{"formula": "BiAsF10", "sg": "#83", "xc": "r2SCAN+D3(BJ)", "mean electronic dielectric constant ε∞": 2.215, "polarization-averaged long-wavelength refractive index": 1.488, "ne − no": 0.067}
{"formula": "Ac2O2BrCl", "sg": "#99", "xc": "GGA-PBEsol", "mean electronic dielectric constant ε∞": 4.352, "polarization-averaged long-wavelength refractive index": 2.086, "ne − no": -0.031}